First-principles data

When AlB3As4 (R3m, No. 160) (lattice parameters set to AlB3P4 values) is calculated with GGA-PBEsol, the DOS near E_F (about ±0.2 eV) is 0.144 states/eV per atom.

We ran r²SCAN on a freestanding sheet of titanium(III) chloride (uniaxial ε = +1% along the shortest lattice translation) and found that its average nearest-neighbor distance is 2.407 angstrom, its out-of-plane distance between the outermost atoms is 3.006 angstrom, its distance from titanium to the closest atom in its first coordination shell is 2.398 angstrom, its first-shell Ti bond distance (max.) is 2.466 angstrom and its in-plane transverse strain is -3.124 %.

When Ba2SrTi3O9 (Cm) is calculated with GGA-PBEsol, the cell volume per atom is 12 Å^3/atom.

When Pt3SSe3Te2 (Cm) (+2% biaxial strain in the (001) plane, other dimensions held) is calculated with rev-vdW-DF2, the DOS near E_F (about ±0.2 eV) is 0.314 states/eV per atom, the strain energy is 11.35 meV atom⁻¹ and the direction-averaged in-plane stress σ_ip (positive for tension) is 3.835 GPa.

When Al6Pd2Ni2Ca (Amm2, No. 38) is calculated with HSE, the DOS near E_F (about ±0.4 eV) is 0.308 states/eV per atom.

When AlRh4Ti5 (P4/mmm, No. 123) is calculated with DFT-LDA, the softest optical mode frequency at q = 0 (negative if unstable) is 61.09 cm-1.

We ran r²SCAN on FeAg2CuO4 (P2/m) (remark: doubtful: it includes the strain energy of another functional's geometry) and found that its E_form is -0.8 eV atom⁻¹.

We ran GGA-PBEsol on CuIrBa2O6 (I4/m, No. 87) and found that its cell volume per atom is 13 Å^3/atom.

When C24H16N2 (P21/c, No. 14) is calculated with HSE06+D3(BJ), the calculated electronic band gap is 2.4 eV.

We ran GGA-PBEsol on MnNaKH6 (P4/nmm, No. 129) and found that its G_H is 10.57 GPa, its polycrystalline Young's modulus (Hill) is 26.82 GPa, its highest zone-center phonon frequency of the computed cell is 1755 cm-1, its largest local spin magnetic moment μ_spin is 2.945 Bohr magnetons, its ΔE vs. F-43m order is -10.15 meV atom⁻¹ and its ν (Hill average) is 0.269.

When C16H11ClO (P1) (+0.75% uniaxial strain along [010]) is calculated with HISS, the calculated electronic band gap is 3.4 eV.

We ran SevenNet-0 (machine-learned potential) on Ge2Mg2STe3 (P4/mmm) and found that its softest optical mode frequency at q = 0 (negative if unstable) is -155.2 cm-1.